Computed values

r²SCAN with HSE06 band edges gives MoSi2 on Ga2AsSb(001) (remark: this method failed a lab check: a barrier's change between two contacts on one III–V crystal; this method failed a lab check: a barrier's change between two nitrides or other such compounds on Si or Ge) a Φ_Bn of 0.22 eV and a Φ_Bp of 0.19 eV. r²SCAN with HSE06 band edges predicts that LaTe on 3C-SiC(110) (remark: this method failed its lab check) has a Φ_Bn of 0.80 eV and a Φ_Bp of 1.42 eV. r²SCAN predicts that O as an interstitial at the interface of C49-TiSi2(010) on Si(001) (1.69×10¹⁴ per cm²) (remark: another sort of site lies lower; an idealized interface; this method failed its lab check) has an n-type Schottky barrier height of 0.56 eV and a p-type Schottky barrier height of 0.22 eV. r²SCAN with HSE06 band edges predicts that a TaB/diamond(110) Schottky contact (remark: this method failed its lab check) has a Φ_Bn of 4.36 eV and a Φ_Bp of 0.94 eV.